Simulation summary

RPBE//rev-vdW-DF2 run on CHCCHCCCHCHO* + O* → CHCCHCCCHCO* + OH* on Ru(10-11) (remark: not checked against measurements) finished: reaction energy with each species adsorbed separately = 0.05 eV